Simulation summary

compound, case, theory, remark, result
"O vacancy near the interface of SiO2 on 4H-SiC, polar (0001)/(000-1) faces", "3.1 Å into the amorphous SiO2 from interface 1, the Si face, (0001), of 4H-SiC against SiO2, total charge 0, reaction: Si-Si + NH3 → Si-NH2 + H-Si", r2SCAN, one path at one site in one model; the bonds that change differ from those named; an end point may not be fully relaxed; the products have a lower arrangement; not checked against measurements, reverse reaction barrier 2.01 eV
fully OH-capped Si(111) (1:1 ratio of OH to top-layer Si), "etch step (*Si)3Si(OH) + H2O(g) + H2O(g) → (*Si)2Si(OH)2 + *SiH + H2O(g) (H2O breaking the Si-Si back bond, with a second H2O as the proton's relay), in-plane cell area of 1.15 nm²", r²SCAN+rVV10, this method missed its lab check on barriers; a barrierless path may exist; a higher saddle may lie on the way; the saddle covers only a later part of the step; the saddle covers only part of the step, reverse barrier from the adsorbed products 1.83 eV
β-Si3N4(0001) terminated with 6.0 NH2 and 6.0 NH groups per nm², "reaction N-Si(SiCl3)Cl2* + NH2 → N-Si(SiCl3)Cl(NH2)* + Cl (ligand's substitution by a radical; following N-H* + Si2Cl6 → N-Si(SiCl3)Cl2* + HCl; the grafted Si is bonded to one NH of the surface; SiCl3 = trichlorosilyl), simulation cell of area 1.50 nm²", HSE06-D3(BJ)//r²SCAN+rVV10, "not checked against measurements; a barrierless path may exist; a state is metallic, and so sensitive to the k-mesh; its electronic state is in doubt", "reverse barrier from the adsorbed products 1.00 eV; overall barrier height including desorption, max(E_j − E_i) over all states i and later states j 0.80 eV"
"a-SiO2 surface, OH coverage 4.1 nm⁻²", "etch step (*O)2SiF2 + HF(g) + NH3(g) → (*O)SiF3 + *OH + NH3(g) (HF breaking the Si-O back bond, with NH3 as the proton's relay), initial bond lengths at one Si site: Si–F 1.58 and 1.58 Å, Si–O 1.59 and 1.61 Å, cell area 1.45 nm²", HSE06-D3(BJ)//r²SCAN+rVV10, "r2SCAN+rVV10 missed its lab check on barriers; a barrierless path may exist; a higher saddle may lie on the way; one patch of a glass that a learned potential made; one site of one small amorphous model; the product is barely a minimum; the reference surface relaxed to a lower form; the saddle covers only a later part of the step; the saddle covers only part of the step; the surface is metastable, as it has a lower form", reverse barrier from the adsorbed products 0.04 eV
O vacancy near the interface of SiO2 on a Si0.5Ge0.5(001) layer strained to the Si lattice, "0.9 Å into the Si0.5Ge0.5 from interface 1, total charge 0, reaction: Si-Si + H2O → Si-OH + H-Si", RPBE, one path at one site in one model; the bonds that change differ from those named; not checked against measurements, reverse reaction barrier 1.30 eV
SiO2 on biaxially strained Si0.75Ge0.25(001) (in-plane lattice constant of Si), "Si dangling bond (backed by two Si and one Ge, a centre of the Pb family) near the interface, 0.9 Å into the Si0.75Ge0.25 from interface 1, total charge -1, reaction: Si-H → bare Si + H in a nearby bond", HSE06, one path at one site in one model; the bonds that change differ from those named; the products have a lower arrangement; this method missed its lab check, reverse reaction barrier 0.04 eV
Si0.5Ge0.5(100)-(2×1) with its dimer atoms each bearing one F, "etch step (*Ge)(*GeF)(*Si)SiF + F(g) → (*Ge)(*GeF)SiF2 + *Si• (F• breaking the Si-Si back bond), bonded neighbors of one Si in the initial state: F (1.59 Å), Si (2.36 Å), Ge (2.39 Å), Ge (2.47 Å), lateral cell area 1.22 nm²", RPBE//r²SCAN+rVV10, r2SCAN+rVV10 missed its lab check on barriers; a barrierless path may exist; a structure isn't fully relaxed; its electronic state is in doubt; one random arrangement of the alloy; semilocal DFT tends to lower or remove radicals' barriers; the etchant has already bound at the start; the saddle covers only part of the step; the saddle may be that of another motion, activation energy of the reverse reaction 0.81 eV
"I-terminated Ge(100)-(2×1), one I per dimer atom", "etch step (*Ge)2(*GeI)GeI + I(g) → (*Ge)2GeI2 + *GeI• (I• breaking the Ge-Ge dimer bond), cell area 1.28 nm²", RPBE//r²SCAN+rVV10, r2SCAN+rVV10 missed its lab check on barriers; a barrierless path may exist; its electronic state is in doubt; semilocal DFT tends to lower or remove radicals' barriers; the product isn't quite the equation's, reverse reaction barrier with an intermediate as the initial state 0.19 eV
unpassivated clean GaP(110) surface, "reaction Mg (adatom) + Ga (top layer) → Mg (top layer) + Ga (adatom) (an adatom's exchange into the top layer), surface supercell of 1.25 nm²", ωB97M-V//r²SCAN+rVV10, not checked against measurements, activation energy of the reverse reaction 1.16 eV
Au(111) clean surface, "reaction MoO2Cl2 → MoO2Cl* + Cl* (dissociative adsorption), surface supercell of 1.16 nm²", rev-vdW-DF2//r²SCAN+rVV10, r2SCAN+rVV10 missed its lab check on barriers; a higher saddle may lie on the way; the saddle covers only a later part of the step; the saddle covers only part of the step, activation energy of the reverse reaction 0.06 eV
InN(0001) with H background coverage around the reaction site, "reaction NH2* + H* → NH3(g) (recombinative desorption) at two neighbouring top atoms (In-NH2 and In-H), 75% H coverage of the top-layer atoms, lateral cell area 1.30 nm²", HSE06-D3(BJ)//r²SCAN+rVV10, r2SCAN+rVV10 missed its lab check on barriers; a structure isn't fully relaxed; its electronic state is in doubt; the surface rearranged as it relaxed, "reverse barrier from the adsorbed products 1.48 eV; energetic span δE, max(E_j − E_i) with state j after state i, desorption included 1.44 eV"
Al(111) clean surface, "reaction MoO2Cl2 → MoOCl2* + O* (dissociative adsorption), surface supercell of 1.10 nm²", r²SCAN+rVV10, this method missed its lab check on barriers; a barrierless path may exist; a higher saddle may lie on the way; a lower path may exist; other bonds change too; the saddle covers only a later part of the step; the saddle covers only part of the step, activation energy of the reverse reaction 1.14 eV
•Ga≡As3 defect near the HfO2/GaAs(110) interface, "1.0 Å into the GaAs from interface 1, the upper (110) face of GaAs against HfO2, total charge 0, reaction: Ga• + H2O → Ga-OH + H", r²SCAN+rVV10, "one path at one site in one model; the released atom ends up bonded, not free; may include a change elsewhere in the stack; not checked against measurements", reverse reaction barrier 1.14 eV
"interfacial Si dangling bond (O₂Si back-bonds) at the Si(001)/SiO2 interface, structural model 2", "0.9 Å into the amorphous SiO2 from interface 1, total charge 0, reaction: Si-F → bare Si + F in a nearby bond", r2SCAN, "one path at one site in one model; a route with other bond changes is lower; the end is hardly a minimum; the climb out of an intermediate well exceeds this barrier; more than one step, with one saddle converged; not checked against measurements", reverse reaction barrier 0.02 eV
bare AlN(10-10) slab, "etch step *AlBr + HBr(g) → *AlBr-Br + H (on 1 N), where Br is shared with Al (HBr splitting its H-Br bond; once the site has reacted with 1 HBr), in-plane cell area of 0.93 nm²", RPBE//r²SCAN+rVV10, not checked against measurements; a barrierless path may exist; the molecule first splits at other atoms; the product isn't quite the equation's, activation energy E_a of the reverse reaction from an intermediate 2.39 eV
"hydroxylated bixbyite In2O3(111), with 3.4 bridging OH per nm²", "reaction O-H* + SiCl4 → O-SiCl3* + HCl (first ligand exchange), 1.78 nm² cell", r²SCAN+rVV10, this method missed its lab check on barriers; a barrierless path may exist; a higher saddle may lie on the way; the saddle covers only a later part of the step; the saddle covers only part of the step, reverse barrier from the adsorbed products 0.00 eV
Ta(110) + 0.8 F nm⁻² (terrace), "etch step *TaO + *F → TaOF(g) (the Ta is an adatom, and takes F from the terrace), cell area 1.23 nm²", RPBE//r²SCAN+rVV10, not checked against measurements; a higher saddle may lie on the way, "reverse barrier from the adsorbed products 0.76 eV; highest overall barrier between any state and a later state, with the desorption step counted 4.32 eV"
"chlorinated monoclinic HfO2(-111), with 9.2 Cl per nm²", "ligand transfer Cl* + HI → I* + HCl, which hands I to a top Hf atom (originally bonded to 4 O and 3 Cl), 1.31 nm² cell", ωB97M-V//r²SCAN+rVV10, r2SCAN+rVV10 missed its lab check on barriers; a far lower form of the product probably exists; a lower path may exist; includes the strain of a crowded layer; the saddle may be that of another motion, reverse barrier from the adsorbed products 0.24 eV
Si dangling bond (backed by two N and one O) near the interface of SiO2 on Si3N4, "0.7 Å into the amorphous Si3N4 from interface 2, total charge +1, reaction: Si-H → bare Si + H on a nearby anion", HSE06, one path at one site in one model; not checked against measurements, reverse reaction barrier 2.43 eV
clean Ge(001) 2×1, "reaction SiH4(g) → SiH3* + H* (dissociative adsorption; SiH3 goes to the Ge atom and H to the B atom) at the two atoms of one dimer (bare Ge and bare B), surface supercell of 2.56 nm²", rev-vdW-DF2//r²SCAN+rVV10, r2SCAN+rVV10 missed its lab check on barriers; a higher saddle may lie on the way; the saddle covers only a later part of the step; the saddle covers only part of the step, activation energy of the reverse reaction 1.08 eV
an In dangling bond (backed by two As and one O) near the interface of HfO2 on In-terminated InAs(001), "0.3 Å into the InAs from interface 1, the upper cation-terminated (001) face of InAs against HfO2, total charge +1, reaction: In-H → bare In + H in a nearby bond", HSE06, one path at one site in one model; the bonds that change differ from those named; an end point may not be fully relaxed; not checked against measurements, reverse reaction barrier 0.32 eV
a regular Si-Ge bond near the interface of SiO2 on Ge(001), "0.2 Å into the amorphous SiO2 from interface 2, total charge 0, reaction: Si-Ge + HF → Si-F + H-Ge", r2SCAN, one path at one site in one model; an end point may not be fully relaxed; not checked against measurements, reverse reaction barrier 1.76 eV
hydroxylated wurtzite ZnO(0001) (5.6 bridging OH nm⁻²), "reaction OH* + EtSH → SEt* + H2O (surface group's replacement), surface supercell of 1.08 nm²", rev-vdW-DF2//r²SCAN+rVV10, not checked against measurements; a higher saddle may lie on the way; the polar slab has an unscreened field; the product isn't quite the equation's; the saddle covers only a later part of the step; the saddle covers only part of the step, reverse barrier from the adsorbed products 0.01 eV
regular Si-O bond near the interface of HfO2/SiO2 on the Si(110) surface, "1.0 Å into the amorphous SiO2 from interface 1, the upper (110) face of Si against SiO2, total charge 0, reaction: among the atoms of Si-O + H2, a step that breaks H-H and forms O-H and Si-H", HISS, one path at one site in one model; a more direct path may be much lower; may include a change elsewhere in the stack; not checked against measurements, reverse reaction barrier 0.58 eV
"near-interface Si dangling bond (back bonds: 2 Si, 1 O) in Al2O3 on Si(001)", "0.6 Å into the Si from interface 1, the upper (001) face of Si against Al2O3, total charge 0, reaction: Si-H + NH3 → Si-NH2 + H2", HISS, one path at one site in one model; the bonds that change differ from those named; the products have a lower arrangement; not checked against measurements, "reverse reaction barrier 0.59 eV; energy difference between final and initial states, E_f − E_i 0.59 eV"
an O vacancy near the interface of Al2O3 on In-terminated InP(001), "0.1 Å into the amorphous Al2O3 from interface 1, the upper cation-terminated (001) face of InP against Al2O3, total charge 0, reaction: the O vacancy + H2 → 2 H on its cations", r2SCAN, one path at one site in one model; the products have a lower arrangement; not checked against measurements, "reverse reaction barrier 1.03 eV; energy difference between final and initial states, E_f − E_i -0.12 eV"
"GaN(10-10) with all top-layer Ga and N atoms singly terminated by OH and H, respectively", "etch step *Ga + *OH + HF(g) + NH3(g) → *Ga-F + H2O(g) + NH3(g) (HF turning OH into H2O, with NH3 as the proton's relay), in-plane cell area of 0.99 nm²", HSE06-D3(BJ)//r²SCAN+rVV10, not checked against measurements; a higher saddle may lie on the way; the saddle covers only a later part of the step; the saddle covers only part of the step, reverse barrier from the adsorbed products 0.17 eV
bare zinc-blende ZnS(110), "etch step *ZnBr + HBr(g) → *ZnBr-Br + H (on 1 S), where Br is shared with Zn (HBr splitting its H-Br bond; once the site has reacted with 1 HBr), 1.22 nm² cell", HSE06-D3(BJ)//r²SCAN+rVV10, not checked against measurements; a higher saddle may lie on the way; the saddle covers only a later part of the step; the saddle covers only part of the step, activation energy of the reverse reaction 0.14 eV
a Si dangling bond (backed by two Si and one Ge) near the interface of HfO2/SiO2 on Si0.75Ge0.25(001) strained to Si, "0.4 Å into the Si0.75Ge0.25 from interface 1, the upper (001) face of Si0.75Ge0.25 against SiO2, total charge 0, reaction: Si-H + H2O → Si-OH + H2", HSE06, one path at one site in one model; the products have a lower arrangement; not checked against measurements, reverse reaction barrier 1.45 eV
InF3(01-12) surface, "ligand transfer F* + SiCl4 → Cl* + SiFCl3, which hands Cl to a top In atom (originally bonded to 6 F; already with 2 Cl in place of as many F), cell area 1.17 nm²", ωB97M-V//r²SCAN+rVV10, r2SCAN+rVV10 missed its lab check on barriers; a higher saddle may lie on the way; other bonds change too; the saddle covers only a later part of the step; the saddle covers only part of the step, reverse barrier from the adsorbed products 1.89 eV